DFT results

Calculations on substitutional Sb on the P site (Sb<sub>P</sub>) (7-fold site) in P<sub>2</sub>Sc<sub>3</sub> (Pnma) (site fraction 1/16) with DFT (r2SCAN) yield a lattice constant a of 6.989 angstrom, a cell parameter along the b axis of 3.790 angstrom, a c lattice constant of 14.53 angstrom, a doped-site bond distance d<sub>avg</sub>, averaged over the 7 nearest neighbours of 2.826 angstrom and an atomic volume change ΔΩ/Ω<sub>0</sub> of 1.828 %.
Calculations on IrSn2 (Fm-3m) with DFT (r2SCAN) yield a lattice constant a of 6.362 angstrom. In experiments on it, a = 6.34 Å (cF12).
Calculations on a Re atom occupying a Sn lattice site in stannite copper zinc tin sulfide (1-in-5 replacement) with DFT (r2SCAN) yield a lattice constant a of 5.385 angstrom, a c lattice constant of 10.78 angstrom, a doped-site bond distance d<sub>avg</sub>, averaged over the 4 nearest neighbours of 2.266 angstrom and an atomic volume change ΔΩ/Ω<sub>0</sub> of -1.391 %.
Calculations on substitutional Pb on the Cu site (Pb<sub>Cu</sub>) in stannite CdCu<sub>2</sub>GeTe<sub>4</sub> (site fraction 1/8) with DFT (r2SCAN) yield a lattice constant a of 6.276 angstrom, a c lattice constant of 12.23 angstrom, a doped-site bond distance d<sub>avg</sub>, averaged over the 4 nearest neighbours of 3.058 angstrom and an atomic volume change ΔΩ/Ω<sub>0</sub> of 5.070 %.
Calculations on molybdenum dioxide (Fm-3m) with DFT (r2SCAN) yield a lattice constant a of 4.924 angstrom.
With DFT (r2SCAN), we obtain for substitutional Hf on the vanadium site (Hf<sub>V</sub>) in zircon-type bismuth vanadate (25% Hf-doped) a lattice constant a of 7.303 angstrom, a c lattice constant of 6.539 angstrom, a doped-site bond distance d<sub>avg</sub>, averaged over the 4 nearest neighbours of 1.939 angstrom and an atomic volume change ΔΩ/Ω<sub>0</sub> of 1.517 %.
With DFT (r2SCAN), we obtain for substitutional Lu on the Ti site (Lu<sub>Ti</sub>) (14-fold site) in NiTi<sub>2</sub> (Fd-3m) (site fraction 1/16) a lattice constant a of 11.31 angstrom, a doped-site bond distance d<sub>avg</sub>, averaged over the 14 nearest neighbours of 2.966 angstrom and an atomic volume change ΔΩ/Ω<sub>0</sub> of 1.933 %.
Calculations on substitutional Sc on the Ca site (Sc<sub>Ca</sub>) in Ca<sub>2</sub>H<sub>6</sub>Ru (Fm-3m) (site fraction 1/8) with DFT (r2SCAN) yield a lattice constant a of 7.114 angstrom, a doped-site bond distance d<sub>avg</sub>, averaged over the 12 nearest neighbours of 2.411 angstrom and an atomic volume change ΔΩ/Ω<sub>0</sub> of -2.950 %.
Calculations on SeTeY<sub>2</sub> (R3m) with DFT (r2SCAN) yield a lattice constant a of 4.111 angstrom and a c lattice constant of 21.79 angstrom.
With DFT (r2SCAN), we obtain for substitutional Zr on the Ti site (Zr<sub>Ti</sub>) in Al<sub>5</sub>RuTi (P4/mmm) (site fraction 1/4) a lattice constant a of 4.129 angstrom, a c lattice constant of 6.672 angstrom, a doped-site bond distance d<sub>avg</sub>, averaged over the 12 nearest neighbours of 2.901 angstrom and an atomic volume change ΔΩ/Ω<sub>0</sub> of 1.469 %.
Calculations on OTeZr (P4/nmm) with HSE06+D3 yield a lattice constant a of 3.626 angstrom, a c lattice constant of 9.029 angstrom, a density of 6.571 g/cm^3, a mean distance to the closest neighbouring atom of 2.465 angstrom and an average distance from Te to its 12 nearest neighbors of 3.352 angstrom.
With DFT (r2SCAN), we obtain for Ta substituting for Sc in Sc2BiSe (R-3m) (1 in 14) a lattice constant a of 4.021 angstrom, a c lattice constant of 19.98 angstrom, a doped-site bond distance d<sub>avg</sub>, averaged over the 6 nearest neighbours of 2.852 angstrom and an atomic volume change ΔΩ/Ω<sub>0</sub> of -0.935 %.
Calculations on substitutional P on the Se site (P<sub>Se</sub>) (site 5 of 5) in Al<sub>3</sub>Ga<sub>5</sub>Se<sub>5</sub>Te<sub>3</sub> (P3m1) (site fraction 1/15) with r2SCAN+D3(BJ) yield a lattice constant a of 3.882 angstrom, a c lattice constant of 32.58 angstrom, a doped-site bond distance d<sub>avg</sub>, averaged over the 3 nearest neighbours of 2.349 angstrom and an atomic volume change ΔΩ/Ω<sub>0</sub> of -1.276 %.
With DFT (r2SCAN), we obtain for substitutional O on the N site (O<sub>N</sub>) (site 1 of 6) in In<sub>2</sub>N<sub>6</sub>Sc<sub>3</sub>Y (P3m1) (site fraction 1/24) a lattice constant a of 3.272 angstrom, a c lattice constant of 15.94 angstrom, a doped-site bond distance d<sub>avg</sub>, averaged over the 6 nearest neighbours of 2.347 angstrom and an atomic volume change ΔΩ/Ω<sub>0</sub> of -0.116 %.
Calculations on AlO<sub>6</sub>Sc<sub>3</sub> (Cmc2<sub>1</sub>) with DFT (PBEsol) yield a lattice constant a of 8.223 angstrom, a cell parameter along the b axis of 10.33 angstrom and a c lattice constant of 5.053 angstrom.
With DFT (r2SCAN), we obtain for Si substituting for As (site 1 of 4) in In5AlN2As4 (P3m1) (1 in 12) a lattice constant a of 3.978 angstrom, a c lattice constant of 19.88 angstrom, a doped-site bond distance d<sub>avg</sub>, averaged over the 4 nearest neighbours of 2.523 angstrom and an atomic volume change ΔΩ/Ω<sub>0</sub> of -0.573 %.